First-principles data

When zirconium orthogermanate (ZrGeO4) (Cmmm) is calculated with LDA (VWN), the effective mass of electrons is 0.36 m_0.
We ran PET-OMAD-S (machine-learned potential) on V5Ir (Cmmm) ((100)-plane biaxial strain: +1.5%) and found that its volume is 13.2 Å3/atom.
When SrSn2Te3 (P-3m1) is calculated with rVV10+SOC, the volume is 35.5 Å3/atom.
We ran PBEsol on Rb2PbCd2Se4 (C2/m) (under 4 GPa pressure) and found that its theoretical electronic band gap is 1.08 eV.